When the gas-phase DEA reaction SnFBr + e⁻ → SnBr⁻ + F is calculated with ωB97M-V//ωB97X-D3(BJ) (remark: not checked against measurements), the thermodynamic energy threshold E_thr at 0 K is 3.65 eV.
We ran r2SCAN+rVV10 on the etch step *Ga + *OH + HF(g) → *Ga-F + H2O(g) (HF turning OH into H2O) on hydroxylated β-Ga2O3(010), with 5.8 terminal OH and 5.8 bridging OH per nm² (1.37 nm² surface cell) (remark: not checked against measurements; a better way to the gas may need less) and found that its ΔE_overall (maximum of later-state minus earlier-state energy, incl. desorption) is 1.21 eV.
When Mo3CoB3 in Cmcm (r2SCAN structure, axes a < b < c) is calculated with r2SCAN + SOC + Boltzmann transport with a constant mean free path (remark: the same calculation in r2SCAN missed its lab check; a component's sign depends on the scattering that is assumed), the normal Hall coefficient at 295 K (low field along a, negative for n-type conduction) is 1.75 ×10⁻¹⁰ m³/C, the ordinary Hall coefficient R0 at 295 K in a weak field parallel to b (negative for electron-like carriers) is 0.650 ×10⁻¹⁰ m³/C, the ordinary part of the weak-field Hall coefficient at 295 K for H//c (RH < 0 if electron-like) is -1.67 ×10⁻¹⁰ m³/C and the low-field ordinary Hall constant at 295 K, averaged over field directions (positive if hole-like) is 0.243 ×10⁻¹⁰ m³/C.
We ran LAK on r2SCAN geometries on an O atom (bonded to 3 In at 2.06 to 2.10 Å) in amorphous In-Ga-Zn oxide (In:Ga:Zn = 2:2:1) (defect-free, quenched sample 2) (remark: such values missed their lab check; a learned potential made the glass) and found that its ¹⁷O C_Q is 4.92 MHz.
We ran PBE0-D3(BJ) on the gas-phase reaction Zr(OiPr)4 + H2O → Zr(OH)(OiPr)3 + iPrOH and found that its absolute wavenumber of the transition state's imaginary normal mode is 793 cm-1, its transition-state O-H bond length (bond being broken) is 1.213 Å, its transition-state Zr-O bond length (bond being broken) is 2.198 Å, its O-H distance of the forming bond at the TS is 1.187 Å and its Zr-O distance of the forming bond at the TS is 2.222 Å.
When the gas-phase dissociative electron attachment e⁻ + GaH(NH2) → Ga(NH2) + H⁻ is calculated with CCSD(T)//ωB97X-D3(BJ) (remark: not checked against measurements), the thermodynamic energy threshold E_thr at 0 K is 0.55 eV.
We ran rev-vdW-DF2 on the reaction (Cp)* → cyclo[CCHCHCHCH]* + H* on Si-terminated TaSi2(10-12) (remark: not checked against measurements) and found that its ΔE_rxn (species adsorbed separately) is -0.27 eV.
We ran HSE06 on interstitial H in a non-crystalline In-Ga-Zn mixed oxide (In:Ga:Zn = 2:1:2 by moles of metal) (Fermi level at the conduction band minimum (CBM), statistics over 28 possible electron trap sites) (remark: a learned potential made the glass) and found that its proportion of sites with a stable charge of +1 is 100 %.
We ran RPBE on diffusion of the Si vacancy along the (103)[010] symmetric tilt grain boundary in C11b MoSi2 (remark: not checked against measurements) and found that its Em along [010] is 0.98 eV, its Em along [-301] is 1.61 eV, its lowest-direction migration energy relative to bulk is 0.45 eV and its migration barrier in the easiest direction minus the bulk's, plus the segregation energy is -1.33 eV.
When an O atom (bonded to 3 Zn at 1.86 to 1.88 Å) in amorphous multicomponent oxide with In, Ga and Zn cations in a mole ratio of 1:1:4 (quenched structure 2, no defects) is calculated with r2SCAN with semicore states (remark: such values missed their lab check; a learned potential made the glass), the ¹⁷O C_Q is 4.61 MHz.
We ran r2SCAN+rVV10 on a gain peak (mostly the rock of CH3 bonded to N) in the infrared difference spectrum (after less before, reacting groups only, field normal to the surface, 20 cm-1 line width) of the step O-Hf(C5H5)(NMe2)2* → O-HfH(C5H5)(NMe2)* + MeN=CH2 (earlier: HfCp(NMe2)3 binds at O-H and loses NMe2 as HNMe2) on alpha-cristobalite SiO2 (101) surface carrying 4.9 × 10¹⁴ single silanols/cm² (cell area 1.6 nm²) (remark: such values missed their lab check in r2SCAN+rVV10; the product may have lower forms) and found that its harmonic frequency is 1286 cm-1.
We ran r2SCAN-D4//ωB97X-D3(BJ) on the gas-phase dissociative ionization e⁻ + W(O)Me2 → W(O)Me + CH3⁺ + 2 e⁻ (remark: not checked against measurements; a ground state's spin is unsure) and found that its thermodynamic energy threshold E_thr at 0 K is 13.30 eV.
When the reaction WCl4* + H2 → WHCl3* + HCl on non-crystalline Si3N4 with 4.3 NH2 and 4.3 NH groups per square nanometre and WCl4 grafted onto N by reaction of WCl5 with a surface N-H group (HCl released) (surface cell area 1.16 nm², p = 10 Pa) is calculated with transition-state theory on r2SCAN+rVV10 (remark: not checked against measurements; its edge-sharing tetrahedra may be unusually reactive; one patch of a glass that a learned potential made; the slab has a lower form), the log10(k_des/s⁻¹) of the gaseous product at 250 °C is 11.0 and the log10 of the reaction probability at 250 °C is -14.2.
When the reaction O-H* + SiH4 → O-SiH3* + H2 on amorphous Al2O3 with 7.2 OH per nm² (1.11 nm² cell, gas at 10 Pa) is calculated with transition-state theory on optB88-vdW//r2SCAN+rVV10 (remark: r2SCAN+rVV10 missed its lab check on sticking probabilities; a higher saddle may lie on the way; an unconfirmed saddle; an upper limit; from a constrained structure, not a true saddle; includes a surface proton's move; one patch of a glass that a learned potential made; other bonds change too; the slab has a lower form), the log10 of net reaction events per site per second at 150 °C, disregarding competing reactions is -2.5, the log10 of net reaction events per site per second at 250 °C, disregarding competing reactions is -1.8, the log10 of net reaction events per site per second at 350 °C, disregarding competing reactions is -1.3 and the log10 of net reaction events per site per second at 450 °C, disregarding competing reactions is -0.9.
We ran harmonic transition-state theory on r2SCAN+rVV10//rev-vdW-DF2 on the reaction Ir(MeCp)(chd)* → Ir(cyclo[C(CH2)CHCHCHCH])(chd)* + H* on Ir(111) precovered with 7.4 O per nm² (1.61 nm² cell, chd: 1,3-cyclohexadiene) (remark: the same calculation in rev-vdW-DF2 missed its lab check on clean surfaces' barriers; the barrier may be too high, as the path starts above the reactants' lowest state; any barrier to entering the layer is left out; may be too fast, as any rise to the separated fragments isn't counted) and found that its log10 of the reactive uptake coefficient at 300 °C, excluding site blocking by the layer is -1.8.
We ran r2SCAN+rVV10 with HSE06 band edges on Mo-site Gd in 2H-MoS2 (best-case growth conditions for incorporation, μ_Gd = -6.14 eV and μ_Mo = -2.97 eV with the elemental standard states as zero) (remark: not converged with the cell's size; the guest's 4f shell is frozen; not checked against measurements) and found that its E_form at the VBM (q = -1) is 4.45 eV and its defect formation energy with EF halfway between the VBM and CBM is 3.71 eV.
When CH3C(C)CH adsorbed on the Al/Sc termination of Al3Sc(111) is calculated with RPBE//rev-vdW-DF2 (remark: the same calculation in rev-vdW-DF2 missed its lab check), the formation energy relative to CH4(g) and H2(g) is 5.24 eV.
When Ag (single atom) / free-standing pristine 1L 1T-HfS2 is calculated with r2SCAN+rVV10 (remark: not checked against measurements; may not be converged), the permeation barrier across the sheet, referenced to the landing site is 3.38 eV.
When the gas-phase dissociative ionization e⁻ + PhEt → CH2Ph + CH3⁺ + 2 e⁻ (parent molecule: ethylbenzene) is calculated with B2GP-PLYP-D3(BJ)//ωB97X-D3(BJ) (remark: this method's mean absolute error is over its lab check's limit; spin-contaminated), the thermodynamic energy threshold E_thr at 0 K is 13.13 eV.
When an O atom (bonded to 2 In and 1 Ga; 3.50 Å from the defect) at interstitial H (charge +1; as a hydroxyl; nearest metals In at 2.7 Å, Ga at 2.9 Å, In at 2.9 Å, Ga at 3.2 Å and Ga at 3.3 Å) in amorphous In-Ga-Zn oxide (In:Ga:Zn = 1:2:1) is calculated with r2SCAN (remark: such values missed their lab check; a learned potential made the glass; includes a lasting rearrangement of the glass), the ¹⁷O C_Q is -4.27 MHz and the ηQ is 0.64.
When the non-dissociated screw dislocation in BP in F-43m, cubic (Burgers vector 1/2⟨110⟩, line along ⟨110⟩, core structure: shuffle set, in the middle of a six-membered ring, dipole array with cores 16 Å apart) is calculated with dielectric-dependent r2SCAN hybrid on r2SCAN geometries (remark: the same calculation in r2SCAN missed its lab check; the lowest core is split in two, so its energy depends on the cell), the E_core − E_core(lowest structure in r2SCAN) is 0.391 eV/Å.
We ran transition-state theory on ωB97M-V//PBE0-D3(BJ) on the gas-phase reaction Mn(MeCp)(CO)3 + H2O → Mn(OH)(CO)3 + MeCpH (remark: not checked against measurements; the saddle lies below the separated products; the barrier from the reactants' complex may be much higher) and found that its log10(k_obs/s⁻¹) under pseudo-first-order conditions, 100 Pa co-reactant, 200 °C is -19.5, its log10(k_obs/s⁻¹) under pseudo-first-order conditions, 100 Pa co-reactant, 300 °C is -15.7 and its log10(k_obs/s⁻¹) under pseudo-first-order conditions, 100 Pa co-reactant, 400 °C is -12.9.
We ran HSE06-D3(BJ)//r2SCAN+rVV10 on the ligand transfer F* + BCl3 → Cl* + BFCl2, which hands Cl to a top Sn atom (originally bonded to 5 O and 1 F) on fluorinated rutile SnO2 (110) facet with 9.3 × 10¹⁴ F atoms/cm² (1.29 nm² surface cell) (remark: r2SCAN+rVV10 missed its lab check on barriers; its electronic state is in doubt; sensitive to the slab's thickness) and found that its activation energy from the adsorbed state is 0.65 eV, its ΔETS (relative to the separated reactants) is 0.21 eV, its ETS − E_products(ads) is 1.45 eV and its max_(i<j) (Ej − Ei) along the reaction path, including desorption is 0.65 eV.
When the antipolar Pbca phase of ZrO2 with 6.25% Si substitution on the cation sublattice (epitaxially strained to the (001) plane of the polar phase at 0% biaxial strain, in its own lowest-energy orientation, single Zr30Si2O64 SQS) is calculated with LDA (remark: not checked against measurements), the energy relative to the monoclinic film is 38.6 meV per formula unit.